Compound, Space group, Functional, Remark, "Energy of mixing ΔE_mix (reference states: Sc2CuC2 and Sc2CrC2, both in space group C2/m) [meV per atom]"
Sc4CrCuC4, "Cm, no. 8", SG4, doubtful: it includes the strain energy of another functional's geometry, -59.56